DFT results

Within DFT-HSE06, Li on Sr's site in Sr3GaN3 (P63/m) is found to have a transition level above valence band (0/-1) of 0.46 eV and a transition level below conduction band (0/-1) of 0.96 eV.